Computed values

- double perovskite LiLa2NbO6: HSE06 calculated band gap 5.16 eV
- Ba4AgBiTe2 (I4/mmm, no. 139): HSE06 calculated band gap 1.24 eV
- RbAu2NbTe4 (P2): HSE06 calculated band gap 1.09 eV
- LiOH·2H2O (P1): r²SCAN calculated band gap 5.53 eV
- Na2Pb2S3 (C2/c, no. 15): HSE06 calculated band gap 1.96 eV
- CsBaInTe3 (Cmcm): HSE06 calculated band gap 1.51 eV
- AgAuS (C2/c, no. 15): r2SCAN+rVV10 calculated band gap 0.56 eV
- KPrO2 (R-3m, no. 166): r²SCAN (remark: 4f levels left out) calculated band gap 4.10 eV